{"compound": "Nb_6/GaN(10-10) (clean surface)", "system": "adsorption only, no surface reaction", "method": "r²SCAN+rVV10", "remark": "this method missed its lab check; a larger cell may hold a lower, longer shape; rests on an intact structure that is metastable against reacting with the surface; the program warned about an electronic state; the flat form isn't level", "energy difference between heaped or upright and flat-lying structures (former minus latter) [eV]": 0.61}
{"compound": "supported Co2 cluster on SiO2(101) in the α-cristobalite phase (NH2 density 4.9 nm⁻²)", "system": "adsorption only, no surface reaction", "method": "rev-vdW-DF2", "remark": "the same calculation in r2SCAN+rVV10 missed its lab check; may include a change of the surface itself; rests on an intact structure that is metastable against reacting with the surface; the surface is metastable, as it has a lower form", "energy difference between heaped or upright and flat-lying structures (former minus latter) [eV]": -0.38}
{"compound": "W_3/RuAl(110) (clean surface)", "system": "adsorption only, no surface reaction", "method": "r²SCAN+rVV10", "remark": "this method missed its lab check; the slab's magnetism may be an artefact", "energy difference between heaped or upright and flat-lying structures (former minus latter) [eV]": 2.55}
{"compound": "a 6-atom Pd cluster on bare TiC(100)", "system": "unreacted with the surface", "method": "r²SCAN+rVV10", "remark": "this method missed its lab check", "energy difference between heaped or upright and flat-lying structures (former minus latter) [eV]": 0.37}
{"compound": "6-atom In nanocluster on W(110) with O occupying threefold hollows in a (2×1) superstructure at 50% of a monolayer", "system": "adsorption only, no surface reaction", "method": "RPBE", "remark": "the same calculation in r2SCAN+rVV10 missed its lab check; a larger cell may hold a lower, longer shape; the flat form isn't level", "energy difference between heaped or upright and flat-lying structures (former minus latter) [eV]": 0.16}
{"compound": "cluster of 4 Mg atoms on a 4H-SiC(0001) surface whose top-layer Si atoms are each terminated by a single H", "system": "adsorption only, no surface reaction", "method": "r²SCAN+rVV10", "remark": "this method missed its lab check; a larger cell may hold a lower, longer shape; the flat form may be barely stable, or a saddle", "energy difference between heaped or upright and flat-lying structures (former minus latter) [eV]": -0.54}
{"compound": "3-atom Co nanocluster on the clean surface of hexagonal La2O3, (0001) orientation", "system": "adsorption only, no surface reaction", "method": "rev-vdW-DF2", "remark": "the same calculation in r2SCAN+rVV10 missed its lab check", "energy difference between heaped or upright and flat-lying structures (former minus latter) [eV]": 0.65}
{"compound": "4-atom Zn nucleus on a Ti(0001) substrate", "system": "adsorption only, no surface reaction", "method": "RPBE", "remark": "the same calculation in r2SCAN+rVV10 missed its lab check; a larger cell may hold a lower, longer shape; the slab's magnetism may be an artefact", "energy difference between heaped or upright and flat-lying structures (former minus latter) [eV]": 0.87}
{"compound": "6-atom Sb nucleus on a Rh(111) substrate", "system": "adsorption only, no surface reaction", "method": "r²SCAN+rVV10", "remark": "this method missed its lab check; a larger cell may hold a lower, longer shape; the program warned about an electronic state; the slab's magnetism may be an artefact", "energy difference between heaped or upright and flat-lying structures (former minus latter) [eV]": 5.33}
{"compound": "a 6-atom Pd cluster on β-Si3N4(10-10) with 4.5 NH2 and 4.5 NH per nm²", "system": "unreacted with the surface", "method": "rev-vdW-DF2", "remark": "the same calculation in r2SCAN+rVV10 missed its lab check; an atom lies within the surface; a lower flat form between the capping groups may have been missed; the flat form isn't level", "energy difference between heaped or upright and flat-lying structures (former minus latter) [eV]": -0.63}
{"compound": "4-atom indium cluster supported on the bare (10-10) surface of wurtzite ZnO", "system": "adsorption only, no surface reaction", "method": "GGA-PBEsol", "remark": "the same calculation in r2SCAN+rVV10 missed its lab check", "energy difference between heaped or upright and flat-lying structures (former minus latter) [eV]": 0.80}
{"compound": "a 5-atom In cluster on Ir(111)", "system": "unreacted with the surface", "method": "r²SCAN+rVV10", "remark": "this method missed its lab check", "energy difference between heaped or upright and flat-lying structures (former minus latter) [eV]": 1.08}
{"compound": "Bi_3/NiAl(110) (clean surface)", "system": "adsorption only, no surface reaction", "method": "RPBE", "remark": "the same calculation in r2SCAN+rVV10 missed its lab check", "energy difference between heaped or upright and flat-lying structures (former minus latter) [eV]": 2.70}
{"compound": "Mg_6/(2×2)-O/Ru(0001) (θ_O = 0.25 ML, O at hcp sites)", "system": "adsorption only, no surface reaction", "method": "r²SCAN+rVV10", "remark": "this method missed its lab check; a larger cell may hold a lower, longer shape; rests on an intact structure that is metastable against reacting with the surface; the slab's magnetism may be an artefact", "energy difference between heaped or upright and flat-lying structures (former minus latter) [eV]": 1.82}
{"compound": "Au_4/RuO2(110) (clean surface)", "system": "adsorption only, no surface reaction", "method": "GGA-PBEsol", "remark": "the same calculation in r2SCAN+rVV10 missed its lab check; the slab's magnetism may be an artefact", "energy difference between heaped or upright and flat-lying structures (former minus latter) [eV]": 0.28}
{"compound": "Fe_5 on clean Si(100)-p(2×2) with buckled dimers", "system": "adsorption only, no surface reaction", "method": "GGA-PBEsol", "remark": "the same calculation in r2SCAN+rVV10 missed its lab check; an atom lies within the surface; rests on an intact structure that is metastable against reacting with the surface; the flat form isn't level", "energy difference between heaped or upright and flat-lying structures (former minus latter) [eV]": 0.96}